Computed values

| Crystal | Symmetry | Case | Functional | Result |
|---|---|---|---|---|
| Li2NiGeO4 | No. 12 | temperature: 300, mass of: Li, mass: 63.5 | Boltzmann equation in the hybrid HSE06, with Li's mass set to 63.5 | mean width of the phonons, as a share of their frequency, at 300 K by the Boltzmann equation in HSE06, with one element's mass changed 2.67 %; share of the lattice thermal conductivity that is tunnelling between modes at 300 K by the Boltzmann equation in HSE06, with one element's mass changed 7.03 %; share of the heat-carrying phonons' scattering that is by four-phonon collisions at 300 K by the Boltzmann equation in HSE06, with one element's mass changed 19.2 %; free path beyond which half of the heat is carried at 300 K by the Boltzmann equation in HSE06, with one element's mass changed 5.5 nm |
| magnesium vanadium oxide (Mg3VO4) | No. 221 | temperature: 300, mass of: V, mass: 24.3 | Boltzmann equation in the hybrid HSE06, with V's mass set to 24.3 | mean width of the phonons, as a share of their frequency, at 300 K by the Boltzmann equation in HSE06, with one element's mass changed 0.66 %; share of the lattice thermal conductivity that is tunnelling between modes at 300 K by the Boltzmann equation in HSE06, with one element's mass changed 1.31 %; share of the heat-carrying phonons' scattering that is by four-phonon collisions at 300 K by the Boltzmann equation in HSE06, with one element's mass changed 9.5 %; free path beyond which half of the heat is carried at 300 K by the Boltzmann equation in HSE06, with one element's mass changed 75.6 nm |
| calcium copper platinum oxide (CaCuPt2O6) | No. 65 | temperature: 300, mass of: Ca, mass: 209.0 | Boltzmann equation in the hybrid HSE06, with Ca's mass set to 209 | mean width of the phonons, as a share of their frequency, at 300 K by the Boltzmann equation in HSE06, with one element's mass changed 0.57 %; share of the lattice thermal conductivity that is tunnelling between modes at 300 K by the Boltzmann equation in HSE06, with one element's mass changed 0.49 %; share of the heat-carrying phonons' scattering that is by four-phonon collisions at 300 K by the Boltzmann equation in HSE06, with one element's mass changed 5.5 %; free path beyond which half of the heat is carried at 300 K by the Boltzmann equation in HSE06, with one element's mass changed 130.1 nm |
| copper platinum oxide (CuPtO2) | No. 53 | temperature: 300, mass of: Pt, mass: 106.4 | Boltzmann equation in the hybrid HSE06, with Pt's mass set to 106.4 | mean width of the phonons, as a share of their frequency, at 300 K by the Boltzmann equation in HSE06, with one element's mass changed 0.52 %; share of the lattice thermal conductivity that is tunnelling between modes at 300 K by the Boltzmann equation in HSE06, with one element's mass changed 0.20 %; share of the heat-carrying phonons' scattering that is by four-phonon collisions at 300 K by the Boltzmann equation in HSE06, with one element's mass changed 10.6 %; free path beyond which half of the heat is carried at 300 K by the Boltzmann equation in HSE06, with one element's mass changed 210.2 nm |
| copper palladium oxide (CuPdO2) | No. 53 | temperature: 300, mass of: Pd, mass: 63.5 | Boltzmann equation in the hybrid HSE06, with Pd's mass set to 63.5 | mean width of the phonons, as a share of their frequency, at 300 K by the Boltzmann equation in HSE06, with one element's mass changed 0.55 %; share of the lattice thermal conductivity that is tunnelling between modes at 300 K by the Boltzmann equation in HSE06, with one element's mass changed 0.25 %; share of the heat-carrying phonons' scattering that is by four-phonon collisions at 300 K by the Boltzmann equation in HSE06, with one element's mass changed 7.3 %; free path beyond which half of the heat is carried at 300 K by the Boltzmann equation in HSE06, with one element's mass changed 179.2 nm |
| barium hexafluoroplumbate (BaPbF6) | No. 148 | temperature: 300, mass of: Pb, mass: 118.7 | Boltzmann equation in the hybrid HSE06, with Pb's mass set to 118.7 | mean width of the phonons, as a share of their frequency, at 300 K by the Boltzmann equation in HSE06, with one element's mass changed 9.99 % |